formula & case & theory & remark & result \\
\hline
Si(100)-(2×1), with one H on each dimer atom, carrying the product of Mo(CO)6 → Mo(CO)5* + CO & reaction Mo(CO)5* + H2 → Mo(CO)4(H2)* + CO, 1.18 nm² cell & ωB97M-V//r2SCAN+rVV10 & not checked against measurements & adsorbed-product state energy with respect to the isolated reactants 0.74 eV; ΔE$_{rxn}$ (separated reactants → separated products) 0.85 eV; reaction energy for desorption of the gaseous product 0.11 eV \\
amorphous In-Ga-Zn oxide (In:Ga:Zn = 1:2:1) & Ga atom (bonded to 4 O; to 5 O without the defect; 2.31 Å from the defect) at an O vacancy holding one H (charge -1; as H on metal; the missing O was bonded to 3 Ga; nearest metals Ga at 1.4 Å, Zn at 2.0 Å, Ga at 2.3 Å, Zn at 3.0 Å and Ga at 3.2 Å) & LAK on r2SCAN geometries & such values missed their lab check; a learned potential made the glass; metals trap two of the electrons, and in HSE06 such forms are almost never as stable as charge +1 & ⁷¹Ga quadrupole coupling C_Q (eQV_zz/h) -27.8 MHz \\
amorphous indium gallium zinc oxide with an atomic ratio of In:Ga:Zn = 3:1:2 & In atom (neighbours O at 2.05, 2.10, 2.10, 2.20 and 2.20 Å; nearest metal Zn at 2.98 Å; 5.02 Å from the defect) at an O vacancy (charge +1; the missing O was bonded to 3 In and 1 Ga; nearest metals In at 2.0 Å, In at 2.2 Å, In at 2.3 Å, Ga at 2.9 Å and Zn at 3.2 Å) & HSE06 on r2SCAN geometries & a learned potential made the glass; this form is never the stable one in HSE06 & s-like net spin within the atom's PAW radius 0.001 electrons; p-orbital spin population in the atom's PAW sphere 0.001 electrons; d-orbital spin population in the atom's PAW sphere 0.000 electrons \\
densified form of amorphous SiO$_{2}$ & one Kr atom, at one cell's lowest site, centred 2.42 Å from the nearest atom of the undisturbed glass, closest contact Kr to O 2.82 Å & rev-vdW-DF2 on r2SCAN+rVV10 geometries & not checked against measurements; the glass is a bond-switching model & solution energy (relative to the free gas, negative if bound) 0.67 eV \\
monoclinic gallium oxide & phosphorus on the oxygen site, charge 0, spin 1/2, on the O site with 3 Ga at a mean 1.91 Å, about Cs symmetry, nucleus: Ga with 5 O at 1.95 to 2.18 Å and 1 P at 2.27 Å, 2.27 Å from the atom with the most spin, mean of 2 alike & PBEsol on HSE06 geometries & this charge is never the stable one; the isotropic part lacks core polarization & gallium-69 contact hyperfine constant 36.3 MHz; anisotropic part (A∥ − a$_{iso}$)/2 of the ⁶⁹Ga hyperfine interaction 5.35 MHz \\
PH* → H* + P* on Co(0001) & - & rev-vdW-DF2 & this method missed its lab check; the path may rise further; only an estimate, as no saddle converged & E$_{TS}$ − E$_{IS}$, with the adsorbed reactant as initial state 0.19 eV \\
Si$_{3}$H$_{8}$/Si-terminated TaSi$_{2}$(10$\bar{1}$2) with an I precoverage of 6.5 nm⁻² & 1.53 nm² cell & RPBE//rev-vdW-DF2 & the same calculation in rev-vdW-DF2 missed its lab check on clean surfaces; the surface itself rearranges; an adsorbed state may be short-lived; it may split as it lands; the search may have missed a lower arrangement of the layer; it binds differently on the clean surface & coverage-induced change in adsorption energy from the clean surface (positive if weaker) 0.29 eV \\
HfO$_{2}$/SiO$_{2}$ doped with Al on (001)-oriented Si & Si atom (bonded to 4 Si at 2.33 to 2.37 Å; 1.8 Å into the Si from the Si/SiO2 interface at the channel's upper face) in a stack & r2SCAN ΔSCF on HSE06 geometries & atoms' shifts narrowly missed their lab check; one small model of the interface; the frozen core made Si's shifts 12% too large in test molecules & Si 2p CLS vs. mean BE inside the Si -0.24 eV \\